DFT results

According to MACE-MPA-0 (machine-learned potential), InGa2AlO6 (R3) (R3 order with 42% unlike pairs) has an energy relative to the R3 ordering with 100% unlike pairs of 6.915 meV/atom.

According to DFT (PBEsol), Sc₂AlBiO₆ (R3, No. 146) (ordered, space group R3, 38% unlike pairs) has an energy relative to the R3 ordering with 100% unlike pairs of -14.44 meV/atom.

According to r2SCAN meta-GGA, YGaAl2O6 (R32) (R3 order with 25% unlike pairs) (remark: doubtful: it includes the strain energy of another functional's geometry) has an energy relative to the R3 ordering with 100% unlike pairs of 93.68 meV/atom.

At the LAK level, Y₂LuScO₆ (R3, No. 146) (ordered, space group R3, 23% unlike pairs) (remark: doubtful: it includes the strain energy of another functional's geometry) shows an energy relative to the R3 ordering with 100% unlike pairs of 15.77 meV/atom.

At the r2SCAN meta-GGA level, ordered LiTa₀.₅Nb₀.₅O₃ (R3, No. 146) (ordered, space group R3, 54% unlike pairs) (remark: doubtful: it includes the strain energy of another functional's geometry) shows an energy relative to the R3 ordering with 100% unlike pairs of 100.1 meV/atom.